First-principles data

LAK on r2SCAN geometries predicts that an In atom (neighbours O at 2.01, 2.12, 2.34, 2.46 and 2.57 Å; H at 1.73 Å; nearest metal Zn at 3.09 Å; 1.73 Å from the defect) at interstitial H (charge -1; as H on metal; nearest metals In at 1.7 Å, Zn at 1.8 Å, In at 2.1 Å, In at 3.3 Å and In at 3.4 Å) in amorphous In-Zn mixed oxide with a molar In-to-Zn ratio of 2:1 (remark: such values missed their lab check, which had only other elements; a learned potential made the glass; usually not the lowest form at this charge) has a quadrupole coupling C_Q of ¹¹⁵In of -398 MHz and a field-gradient asymmetry η of 0.84.
r2SCAN on HSE06 geometries predicts that the C_O-Zn_Al associate in α-Al2O3 (charge 0, spin 1/2, about C1 symmetry, nucleus: Al with 5 O at 1.87 to 1.98 Å and 1 C at 1.94 Å, 1.94 Å from the atom with the most spin) (remark: this charge is never the stable one) has a quadrupole coupling eQVzz/h of ²⁷Al of -12.1 MHz and a net spin on the atom (in its Voronoi cell) of -0.003 electrons.
DLPNO-CCSD(T)/CBS//B3LYP-D4 plus ωB97M-V/SMD solvation gives the reaction of Si(OH)3(OSiF(OH)2) with H3PO4 in water to give Si(OH)3(OP(O)(OH)2) and SiF(OH)3 (undissociated molecules at 1 mol/L in pure water, no explicit solvent) (remark: checked against only a few measurements) a Gibbs energy of reaction at 25 °C of 9.6 kJ/mol.
binary-encounter-Bethe (BEB) theory on G0W0 levels//ωB97X-D3(BJ) gives gaseous Sc(OEt)3 (name: triethoxoscandium) (remark: not checked against measurements) an electron-impact ionization rate coefficient (Maxwellian electrons, kT = 2 eV) of 6.2e-16 m³/s, an electron-impact ionization rate coefficient (Maxwellian electrons, kT = 3 eV) of 5.2e-15 m³/s, an electron-impact ionization rate coefficient (Maxwellian electrons, kT = 5 eV) of 3.4e-14 m³/s and an electron-impact ionization rate coefficient (Maxwellian electrons, kT = 10 eV) of 1.8e-13 m³/s.
r2SCAN+rVV10 predicts that the clean Co(0001) surface after uptake of 9.5 H atoms/nm² (0.63 nm² cell) has a mean Bader charge before the modification (surface Co bonded to 2 H of the added atoms) of -0.02 e, a mean Bader charge after the modification (surface Co bonded to 2 H of the added atoms) of 0.17 e, a mean length of the intact back bonds to Co before the modification (surface Co bonded to 2 H of the added atoms) of 2.442 Å and a mean length of the intact back bonds to Co after the modification (surface Co bonded to 2 H of the added atoms) of 2.458 Å.
RPBE//rev-vdW-DF2 gives atomic I adsorbed on Ru(0001) precovered with 1.9 (Cp) per nm² (1.59 nm² cell) (remark: the same calculation in rev-vdW-DF2 missed its lab check on clean surfaces; the clean surface's cell may differ in width) a change in adsorption energy from the clean surface (positive if weaker) of 0.20 eV.
PBEsol on HSE06 geometries gives the Sn_Ga-Zn_Ga associate in beta-Ga2O3 [C2/m] (charge +1, spin 1/2, on the Ga site with 4 O at a mean 1.84 Å and the Ga site with 6 O at a mean 2.00 Å, about Cs symmetry, nucleus: Ga with 6 O at 1.88 to 2.10 Å, 4.36 Å from the atom with the most spin, mean of 2 alike) (remark: the sign means little, as η is near 1) a quadrupole coupling eQVzz/h of ⁶⁹Ga of 15.8 MHz.
rev-vdW-DF2 predicts that Si(CH3)3* on Al/Cu-terminated θ-CuAl2(101) has a net Bader charge on the adsorbate of -0.11 e, a work function change on adsorption (one adsorbate per 1.41 nm²) of -0.27 eV and a highest harmonic wavenumber of the adsorbate of 3013 cm-1.
LAK on r2SCAN geometries gives an O atom (of a hydroxyl; neighbours Zn at 2.01 Å (which has 4 O), Zn at 2.10 Å (4 O), In at 2.15 Å (5 O); H at 0.997 Å; 1.0 Å from the defect) at interstitial H (charge +1; as a hydroxyl; nearest metals Zn at 2.4 Å, Zn at 2.4 Å, Zn at 2.5 Å, Zn at 2.6 Å and Zn at 2.7 Å) in amorphous In-Zn mixed oxide with a molar In-to-Zn ratio of 1:5 (remark: such values missed their lab check; a learned potential made the glass; includes a lasting rearrangement of the glass) a quadrupole coupling C_Q of ¹⁷O of -4.51 MHz and a field-gradient asymmetry η of 0.25.
PBEsol on HSE06 geometries predicts that the As_Si-S_Si associate in Si (charge 0, spin 1/2, about Cs symmetry, nucleus: Si with 4 Si at 2.35 to 2.36 Å, 3.84 Å from the atom with the most spin, mean of 2 alike) (remark: the cell is far too small for this state) has a net spin on the atom (in its Voronoi cell) of 0.009 electrons.
LAK on r2SCAN geometries gives an O atom (bonded to 1 In and 3 Ga; to 3 Ga without the defect; 3.08 Å from the defect) at an O vacancy (charge 0; the missing O was bonded to 2 In and 2 Ga; nearest metals Ga at 1.6 Å, Ga at 1.7 Å, In at 2.6 Å, In at 2.8 Å and Ga at 3.4 Å) in amorphous In-Ga mixed oxide with a molar In-to-Ga ratio of 2:1 (remark: such values missed their lab check; a learned potential made the glass; includes a lasting rearrangement of the glass) a quadrupole coupling C_Q of ¹⁷O of 2.27 MHz.
ωB97M-V/SMD//B3LYP-D4 with no outer waters predicts that [Y(C2H4NO2)2(H2O)4]⁺ dissolved in water (dodecahedral, singlet, ligand bound by 2 amine N and 2 carboxyl O; ligand, in any protonation state: glycinate) has a HOMO energy of -10.056 eV, a LUMO energy (may be a diffuse state) of 0.438 eV, a continuum solvation energy of -541.5 kJ/mol and a dipole moment (about the center of mass) of 29.63 D.
rev-vdW-DF2 gives the reaction CoCp(CO)2* → Co(CO)2* + (Cp)* on Si-terminated CoSi2(111) precovered with 8.1 H per nm² (1.49 nm² cell) (remark: this method missed its lab check on clean surfaces' barriers; the layer has a lower arrangement that the search missed; DFT didn't follow the whole path; it binds differently on the clean surface; the clean surface's value is doubtful) an energy of the transition state less that on the clean surface, both relative to the gas of -0.05 eV.
RPBE//r2SCAN+rVV10 predicts that the reaction O-In(acac)2* + H2O → O-In(OH)(acac)* + Hacac (co-reactant's ligand exchange; following O-H* + In(acac)3 → O-In(acac)2* + Hacac; the grafted In is bonded to one O and one OH of the surface) on α-cristobalite SiO2(101) with 4.9 single silanols per nm² (1.63 nm² cell) (remark: not checked against measurements) has an adsorption energy before reaction (negative if bound) of -0.31 eV, a reaction energy (from the separated reactants to the separated products) of 0.31 eV, a reaction energy (from the separated reactants to the separated products, at the best site found) of 0.04 eV, a reaction energy (from the separated reactants to the adsorbed products, before desorption) of 0.24 eV and a desorption energy of the gaseous product of 0.07 eV.
r2SCAN predicts that the (01-12) surface plane of hexagonal Mg [P63/mmc] (16.9 Å slab, with a stepped cut in a cell of 3.17 × 15.06 Å, for the Mg atom 1.74 Å below the outermost atom) has a shortest Mg-Mg distance of 3.111 Å.
rev-vdW-DF2 + harmonic transition-state theory predicts that N in-diffusion at the ferromagnetic Ni(111) surface (2.1 N atoms/nm², from its most stable site up to 2.15 Å deep to that 2.15 to 4.3 Å deep) (remark: this method missed its lab check) has a log10 of the rate constant in s⁻¹ (200 °C) of -8.7, a log10 of the rate constant in s⁻¹ (300 °C) of -5.0 and a log10 of the rate constant in s⁻¹ (400 °C) of -2.3.
r2SCAN predicts that O-substituted BP (F-43m, 1.56% O occupancy on the P site, 6.7×10²⁰ cm⁻³) (periodic array of neutral dopants, at the undoped r2SCAN lattice, site symmetry 3m, no spin-orbit coupling) (remark: not checked against measurements; other states lie between the host-like edges) has a theoretical change in the band gap on doping (between the host-like band edges) of 0.039 eV.
HISS + one-dimensional multiphonon theory with HSE06 coupling gives the Ti_Hf-Li_i associate in monoclinic HfO2 [P21/c] (net spin 1 μB at charge 0 and 2 μB at charge -1) (remark: from an extrapolated curve; near or past the s-wave limit, so it only shows fast capture; such values missed their lab check badly, and real capture can be far faster) a direct multiphonon capture cross-section at 300 K (electron capture at charge 0) of 3.4e-14 cm².
PBEsol gives Pt_5/β-Si3N4(10-10) with surface NH2 and NH densities of 4.5 and 4.5 nm⁻², respectively (unreacted with the surface) (remark: the same calculation in r2SCAN+rVV10 missed its lab check; may include a change of the surface itself; an atom lies within the surface; a lower flat form between the capping groups may have been missed; the flat form isn't level) an energy of the heaped or upright form less the flat-lying form of 0.03 eV.
r2SCAN+rVV10 gives a Mo vacancy near the interface of amorphous SiO2 on monolayer MoS2 (3.1 Å into the monolayer MoS2 from interface 2, at a site bonded to 6 S, Fermi level at the VBM of monolayer MoS2, against bcc Mo) (remark: one site in one model; includes a wider rearrangement of the stack; not converged with the cell's size; not checked against measurements) a formation energy (charge +1) of 7.48 eV.
B2GP-PLYP-D3(BJ)//ωB97X-D3(BJ) predicts that the gas-phase dissociative ionization e⁻ + NbCl5(thf) → NbCl5 + THF⁺ + 2 e⁻ (thf: tetrahydrofuran) (remark: not checked against measurements) has a thermochemical threshold energy at 0 K of 10.41 eV.
LAK on r2SCAN geometries predicts that an H atom (neighbours In at 1.78 Å (which has 4 O); nearest O at 2.85 and 2.88 Å) at an O vacancy holding one H (charge -1; as H on metal; the missing O was bonded to 2 In and 2 Ga; nearest metals Ga at 2.3 Å, In at 2.3 Å, Ga at 2.5 Å, In at 2.7 Å and Ga at 2.8 Å) in amorphous In-Ga mixed oxide with a molar In-to-Ga ratio of 1:1 (remark: such values missed their lab check, which had only other elements; a learned potential made the glass; it may ionize in a larger cell; metals trap two of the electrons, and in HSE06 such forms are almost never as stable as charge +1) has a quadrupole coupling C_Q of ²H of 0.056 MHz and a field-gradient asymmetry η of 0.06.
rev-vdW-DF2 predicts that the reaction Rh(CH2CHCHCH2)(Cp)* → Rh(CH2CHCHCH)(Cp)* + H* on Rh(111) precovered with 1.9 (Cp) per nm² (1.57 nm² cell) (remark: this method missed its lab check on clean surfaces' barriers; an adsorbate's ring lies on the surface, and has nearly left its metal; an adsorbed state may be short-lived) has an activation barrier from the adsorbed reactant of 0.62 eV.
PBEsol predicts that Ti segregant at the Σ3 (112)[1-10] STGB in bcc W (one solute atom per 0.74 nm²) (remark: the same calculation in r2SCAN missed its lab check) has a segregation energy from a substitutional site in bulk W (negative if bound) (most stable site) of 0.20 eV.